Computed values

1. Zr3Al2O [P4/mbm]: r²SCAN mass per unit volume 5.40 g/cm³, energy above the convex hull of competing phases 177 meV/atom, E_coh per atom 5.67 eV atom⁻¹, electronic density of states at the Fermi level N(E_F) 0.23 per eV per atom
2. Ca2FePdO6 [P21/c]: r²SCAN+U computed energy gap 0.00 eV
3. monoclinic AgAuCl₄ [C2/c, monoclinic]: the Bethe-Salpeter equation for an X-ray absorption spectrum (on r²SCAN's bands) (remark: at one of Cl's 2 sites) X-ray absorption cross section at the first maximum of the chlorine K edge from the Bethe–Salpeter equation 0.19 Mb
4. orthorhombic Sm₅Pt₂Te₂ [Cmcm, orthorhombic]: r²SCAN cell volume per atom 27.8 Å3/atom
5. orthorhombic SrRh₂Al₁₀(010) surface [Cmcm, orthorhombic]: r²SCAN γ_surf 1.24 J/m²
6. tetragonal Cu₂BeSiTe₄ [I4̄, tetragonal], carriers: holes, per-atom: 0.1: r²SCAN r2SCAN superconducting transition temperature at a doping of 0.1 holes per atom 0.0 K, superconducting critical temperature T_c at a hole doping of 0.1 per atom (anisotropic theory, r2SCAN) 0.0 K, r2SCAN λ_ep at a hole doping of 0.1 h⁺/atom 0.27, Allen–Dynes log-average phonon frequency (0.1 holes/atom, r2SCAN) 12.9 meV
7. hexagonal Na₃P: strained cells' stresses (r²SCAN) longitudinal modulus used as AMSET input 50 GPa
8. orthorhombic Rb₂Tl₂Br₅ [Ima2, orthorhombic]: r²SCAN+rVV10 cell volume per atom 40.7 Å3/atom
9. orthorhombic Gd₃GaO₆ [Cmc2₁, orthorhombic]: r²SCAN, for one domain at 0 K unsigned longitudinal piezoelectric modulus d in the c direction 1.2 pC/N
10. hexagonal DyPtSn [P6̄2m, hexagonal]: Meep, on r²SCAN dense-line contrast of the mask 93.7 %, two-pitch best-focus delta of the mask 8.9 nm
11. orthorhombic YCoSi₂ [Cmcm, orthorhombic]: r²SCAN formation energy per atom -0.75 eV atom⁻¹
12. rhombohedral KNO₃ [R3m, rhombohedral]: the Bethe-Salpeter equation for an X-ray absorption spectrum (on r²SCAN's bands) X-ray absorption cross section at the first maximum of the nitrogen K edge from the Bethe–Salpeter equation 7.25 Mb
13. hexagonal Ba₃CrSe₅(112̄2) surface [P6₃/mcm, hexagonal]: r²SCAN γ_surf 0.50 J/m²
14. hexagonal TiW₃P₄ [P6̄m2, hexagonal]: r²SCAN mass per unit volume 10.29 g/cm³, energy above the convex hull of competing phases -21 meV/atom, E_coh per atom 5.94 eV atom⁻¹, electronic density of states at the Fermi level N(E_F) 0.32 per eV per atom
15. K8Bi2Te [Immm]: Boltzmann equation in r²SCAN mode-averaged phonon linewidth normalized by frequency at room temperature with the r2SCAN meta-GGA 21.6 %
16. orthorhombic Sc₂HfO₅ [Cmcm, orthorhombic]: r²SCAN high-frequency dielectric constant ε_∞ 3.88, lowest zone-centre optical mode frequency 90 1/cm, highest Γ-point phonon frequency including LO–TO splitting 829 1/cm